Simulation summary

At the r²SCAN+D3(BJ) level, Ag<sub>4</sub>O<sub>3</sub> (silver oxide) (I4<sub>1</sub>/amd) shows a density of electronic states g(E) within roughly 0.4 eV on either side of the Fermi level of 0.417 states/eV per atom.